DFT results

compound  space group  system  functional  result
CuInGe2O6  R3  -  r²SCAN+rVV10  density of electronic states g(E) within roughly 0.2 eV on either side of the Fermi level 0.436 states/eV per atom
Bi5Ta3In  P6/mmm  -3% biaxial strain in the (10-10) plane  DFT-PBEsol  density of electronic states g(E) within roughly 0.2 eV on either side of the Fermi level 0.545 states/eV per atom; E(ε) − E(0) 18.03 meV per atom; mean biaxial stress (tension positive) -3.660 GPa